Sr₆Co₅O₁₅ in R32 was studied in r2SCAN (remark: the magnetic order is undecided), where its maximum on-site magnetic moment equals 0.92 μB, its saturation magnetization equals 0.11 T, its spin polarization ratio at the Fermi energy (absolute value) equals 100 % and its energy by which FM order is favored over the best competing order equals 1 meV per magnetic atom.
Be31NiO32 in Fmm2 was studied in r2SCAN (remark: the magnetic order is undecided), where its maximum on-site magnetic moment equals 1.55 μB, its saturation magnetization equals 0.05 T and its energy by which FM order is favored over the best competing order equals 0.0 meV per magnetic atom.